First-principles data

cubic perovskite CsMgF$_{3}$, In$_{\mathrm{Mg}}$, 12.5% In; HSE06@PBE; computed widest gap near the Fermi level 4.475 eV; computed gap between filled and empty levels 1.371 eV; net spin moment of the cell 1 μB; largest spin moment on one atom 0.335 μB
orthorhombic W$_{2}$MoN$_{3}$ (Amm2), neutral V$_{\mathrm{W}}$ (site 2 of 2), 30-atom cell; PBEsol (remark: doubtful: the average over energy may be far from the value at the Fermi level itself, and can even change the other way); density of states within about 0.4 eV of the Fermi level 0.449 states/eV per atom
monoclinic SnGe$_{3}$Si$_{8}$ (C2); r²SCAN; volume 21.8 Å³/atom
trigonal AgCu$_{2}$ (P-3m1), Cd$_{\mathrm{Ag}}$, 1 in 9; PBEsol (remark: doubtful); density of states within about 0.4 eV of the Fermi level 0.306 states/eV per atom
cubic PtS$_{2}$ (Pa-3), (111)-oriented surface, 10.1 Å film; r²SCAN; surface energy 0.39 J/m2
monoclinic NiCu$_{5}$ (C2/m), (100)-oriented surface, 6.1 Å film; PBEsol; surface energy 1.73 J/m2
TiPt8 (I4/mmm), neutral Pt vacancy (next to 11 Pt and 1 Ti), 27-atom cell; r²SCAN; density of states within about 0.4 eV of the Fermi level 0.806 states/eV per atom
CdCl2-type CoCl$_{2}$, free-standing 2D crystal, 2 layers; LDA; cleavage energy 0.24 J/m2
GeSiO4 (I41md), (110) surface, 8.6 Å film; PBE0@PBE; ionization potential 10.23 eV
ZrHfO4 (I-4m2), (100) surface, 6.0 Å film; PET-OMat-S (machine-learned potential); surface energy 0.96 J/m2
Hf2ZrTiO8 (Pmm2); PBE; lattice constant a 3.971 Å; lattice constant b 6.368 Å; lattice constant c 9.519 Å
tetragonal ZrV$_{2}$H$_{4}$ (I4$_{1}$/a); PBE; formation energy -0.34 eV/atom
wurtzite ZnS (P6$_{3}$mc), (11-20)-oriented surface, 7.6 Å film; HSE06@PBE; ionization potential 7.03 eV [measured: ZnS (phase not stated): ionisation energy 7.5 eV]
rhombohedral SrZrO$_{2}$ (R3m), (11-20)-oriented surface, 5.5 Å film; r²SCAN; computed band gap 0.17 eV
orthorhombic LaNiAlSb (Pmn2$_{1}$); PBE; density of states within about 0.2 eV of the Fermi level 0.733 states/eV per atom
NbMoSe$_{4}$, free-standing 2D crystal; LDA; work function 5.74 eV
orthorhombic CdZnO$_{2}$ (Cmmm); PBE+D3(BJ); formation energy -1.18 eV/atom
tetragonal Ag$_{2}$GaAlS$_{4}$ (I-4); HSE06@PBE; computed widest gap near the Fermi level 2.627 eV; computed gap between filled and empty levels 2.627 eV
Ni2In3 (P-3m1), Ga substituting for In (6-fold site), 1 in 18; PBE; density of states within about 0.4 eV of the Fermi level 0.356 states/eV per atom
Ta2CAl (R-3m), (11-20) surface, 6.2 Å film; MS2; density of states within about 0.2 eV of the Fermi level 0.514 states/eV per atom
rhombohedral AuAg (R-3m), (10-11)-oriented surface, 5.0 Å film; PET-OMat-S (machine-learned potential); surface energy 0.78 J/m2
orthorhombic SnSi$_{3}$CGe$_{3}$ (Pmm2), Ga$_{\mathrm{Sn}}$, 1 in 4; PBEsol; substitution energy -0.75 eV
hexagonal Co$_{3}$Ga (P6$_{3}$/mmc), (0001)-oriented surface, 4.0 Å film; PBEsol; magnetic moment 1.14 μB/atom
WSeTe (P-3m1), sheet, 1 layer; PBE+D3(BJ) (remark: doubtful); electron affinity 3.82 eV
tetragonal Ti$_{2}$WMoAl$_{12}$ (I4/mmm), neutral Al$_{\mathrm{Ti}}$, 32-atom cell; PBE; density of states within about 0.4 eV of the Fermi level 0.405 states/eV per atom
rhombohedral ZrVN$_{2}$ (R-3m), (10-10)-oriented surface, 5.4 Å film; LDA (remark: doubtful: it includes the strain energy of another functional's geometry); surface energy 2.70 J/m2
orthorhombic Co$_{3}$NiSi$_{8}$ (Cmmm); vdW-DF; density of states within about 0.4 eV of the Fermi level 0.257 states/eV per atom
epsilon-Cu$_{3}$Sn (Pmmn); r²SCAN; density of states within about 0.2 eV of the Fermi level 0.257 states/eV per atom
AlInO3 (R32); PBE; electron effective mass 0.27 m_e
Ga5AlSb6 (P3m1), Sn substituting for Sb (site 6 of 6), 1 in 18; TPSS; computed gap between filled and empty levels 0.000 eV
rhombohedral Ge$_{2}$SiN$_{4}$ (R3m); PBE; mean electronic relative permittivity 6.431
cubic NiAg$_{3}$ (Pm-3m); PBE; mean Fermi velocity 4.767 10⁵ m/s